Formula & Space group & Case & Theory & Remark & Average electron effective mass [m0] \\
\hline
C$_{30}$H$_{20}$OS & P$\bar{1}$ & - & HSE06+D3(BJ) & - & 2.27 \\
NaSe & Cmce & - & HSE03 & - & 0.41 \\
beta-TeO$_2$ & - & -0.8% uniaxial strain along [001] & rev-vdW-DF2 & - & 0.49 \\
high-temperature CuCN & - & on the lattice of AgCN & r2SCAN+rVV10 & - & 0.70 \\
C$_{28}$H$_{30}$O$_2$S$_2$ & P$\bar{1}$ & at 3 GPa & HSE06+D3(BJ) & doubtful: the cell isn't fully relaxed & 1.22 \\
NiPtO$_4$ & P$\bar{3}$m1 & -3% uniaxial strain along [0001] & optB88-vdW & doubtful: the gap is so narrow that the bands may be inverted & 1.19 \\
MgLi2SiS4 & I-42m & - & DFT (PBEsol) & - & 0.53 \\
Na$_3$Ba$_3$As$_2$Bi & P$\bar{6}$2m & - & DFT (PBEsol) & - & 0.12 \\
Cs$_2$PbHgCl$_6$ & Fm$\bar{3}$m & -3.6% uniaxial strain along [111] & TASK & doubtful & 0.30 \\
C$_8$H$_{21}$NO$_4$Te & P$\bar{1}$ & - & DFT-LDA & doubtful & 2.38 \\
Ge2H6O2Se & Cmcm & - & HSE06+D3 & - & 0.86 \\
C$_6$H$_4$ClNO & P2$_1$ & at 1.5 GPa & HSE06+D3(BJ) & doubtful & 6.07 \\
delafossite LaCuO$_2$ & R$\bar{3}$m & +1.5% biaxial strain in the (11-20) plane & r2SCAN meta-GGA & - & 0.78 \\
K$_2$Ge$_2$H$_4$ICl & Pm & - & DFT (PBEsol) & - & 0.37 \\
C$_7$H$_6$FN$_3$O$_4$S$_2$ & P1 & +2.4% biaxial strain in the (001) plane, other dimensions held & rVV10 & doubtful & 7.32 \\
Y$_2$TaNbO$_8$ & P2 & - & r2SCAN meta-GGA & doubtful & 3.79 \\
Ge2S3Se & - & sheet, on the lattice of Sn2S3Se & HSE06 hybrid DFT & - & 0.35 \\
C$_{24}$H$_{28}$N$_2$O$_4$ & C2/c & at 3 GPa & r2SCAN+D3(BJ) & - & 1.32 \\
C$_{10}$H$_6$Tl$_2$F$_4$N$_4$ & C2/m & at 2 GPa & DFT-LDA & - & 1.58 \\
C$_5$F$_3$BrOS & P2$_1$/c & - & DFT-LDA & - & 7.23 \\
C$_7$BrF$_4$N & Pna2$_1$ & at 3 GPa & r2SCAN+D3(BJ)+SOC & - & 2.81 \\
HfNF & R-3m & - & HSE06 hybrid DFT & doubtful: two programs disagree under PBEsol & 0.88 \\
Li$_2$SnF$_6$ & P321 & +1% biaxial strain in the (10-10) plane & r2SCAN meta-GGA & - & 0.77 \\
Sr$_3$Mg$_2$Ag$_2$Sb$_4$ & P$\bar{3}$m1 & - & BLYP & - & 0.27 \\
PbSi$_4$O$_9$ & C2 & - & SG4 & doubtful & 1.43 \\
Co$_4$Sb$_4$SeS$_3$ & R3 & - & DFT (PBEsol) & - & 3.64 \\
γ-SeO$_2$ & - & +5.4% shear strain between [001] and [100] & rev-vdW-DF2 & - & 0.89 \\
trigonal Se & P3121 & +3% shear strain between [11-20] and [0001] & mBJ & - & 0.43 \\
HgCd$_3$S$_2$Se$_2$ & R3m & - & TASK & - & 0.13 \\
Al$_6$Se$_5$S & P3m1 & +3% biaxial strain in the (0001) plane & PBEsol+D3 & - & 0.49 \\
PbSi$_4$C$_5$ & Cm & - & r2SCAN meta-GGA & - & 0.31 \\
CIAs & Pmmn & - & r2SCAN+D3(BJ) & - & 0.70 \\